PBE gives V3NbO8 (P2/m) an enthalpy of formation of -2.5 eV per atom.

r2SCAN predicts that VTiHf2N4 (P4mm) (at 8 gigapascals) has a computed bandgap of 0.0 eV.

PBE+D3(BJ) gives Ge2CO2 (I-4m2) (-0.8% biaxial strain in the (001) plane) a cell volume per atom of 12 Å3/atom.

PBE+U gives MnTeO3 (Pnma) a cell volume per atom of 13 Å3/atom.

PBE+U predicts that NbVLaO6 (C2) has a max. atomic spin moment ms of 1.010 Bohr magnetons.

PBEsol predicts that Ni3Fe2Mn (C2/m) ((100)-plane biaxial strain: -1.5%, cell clamped out of plane) has a total magnetic moment per atom of 1.4 μB per atom.

PBEsol predicts that NiScLaO4 (I4mm) has a cell volume per atom of 12 Å3/atom.

LDA predicts that VAlO3 (R3c) (no spin) has an electronic density of states near the Fermi level (within about 0.2 eV) of 0.840 states/eV per atom and a total energy referenced to the ferromagnetically initialised calculation of 411.1 meV per V atom.